With r²SCAN+rVV10, we obtain for FeCrO2(OH)2 (space group P2_1/c, #14) a largest atomic moment of 3.84 μB, a magnetisation of 0.00 T and a lead of parallel spins over the best other order of -146 meV per magnetic atom.
With r2SCAN, we obtain for ScCrO2(OH)2 (space group Fdd2, #43) a largest atomic moment of 2.42 μB, a magnetisation of 0.00 T and a lead of parallel spins over the best other order of -6 meV per magnetic atom.
With r2SCAN, we obtain for LaBiIrO6 (lanthanum bismuth iridium oxide) (space group P3, #143) a largest atomic moment of 0.97 μB and a magnetisation of 0.00 T.
With r²SCAN+D4, we obtain for VMoS2Br2 (space group Imm2, #44) a largest atomic moment of 1.10 μB, a magnetisation of 0.09 T and a lead of parallel spins over the best other order of 1 meV per magnetic atom.
Calculations on KCuFe2S4 (potassium copper iron sulfide) (space group Pc, #7) with r2SCAN yield a largest atomic moment of 3.35 μB, a magnetisation of 0.00 T and a lead of parallel spins over the best other order of -487.7 meV per magnetic atom.
Calculations on Na3Ni3PtO8 (space group R-3) with r²SCAN+U (remark: the magnetic order is undecided) yield a largest atomic moment of 1.13 μB, a magnetisation of 0.21 T and a lead of parallel spins over the best other order of 1 meV per magnetic atom.
With r2SCAN, we obtain for BaCrRuH6 (barium chromium ruthenium hydride) (space group Cc, #9) a largest atomic moment of 2.76 μB, a magnetisation of 0.00 T and a lead of parallel spins over the best other order of -36 meV per magnetic atom.
With r²SCAN+U, we obtain for Ba3MnO4 (barium manganese oxide) (space group Immm, #71) a largest atomic moment of 3.73 μB, a magnetisation of 0.00 T and a lead of parallel spins over the best other order of -194 meV per magnetic atom.